PBEsol gives Rh₃Zn₂Sb in P3̄m1 a volume of 14 Å^3/atom.
HSE06 gives RaGaAs in P3m1 a volume of 31 Å^3/atom.
r2SCAN gives Mg2AuAg in Fm-3m a volume of 18 Å^3/atom.
r2SCAN gives Zn₄SiGe₃O₁₂ in R3 a volume of 9 Å^3/atom.
PBEsol predicts that Zn₂Sn₂PBiSb₂ in C2 has a volume of 29 Å^3/atom.
PET-OMat-S (machine-learned potential) gives L12 Ni₃Ge a volume of 11 Å^3/atom.
rigid-ion Morse (force field) gives Mg₂Zn₂SnSiO₈ in C2/m a volume of 11 Å^3/atom.
MACE-MPA-0 (machine-learned potential) gives HfNbMn₂ in P4/mmm a volume of 15 Å^3/atom.
PET-OMat-S (machine-learned potential) gives Ir₃Ni in Fmmm a volume of 14 Å^3/atom.
PBEsol predicts that Sr₂IrCo in R3m has a volume of 29 Å^3/atom.
PBEsol predicts that Ag₂SnSe₃ in Cmc2₁ has a volume of 27 Å^3/atom.
PBEsol gives Y₂ZnGa₃ in P3m1 a volume of 19 Å^3/atom.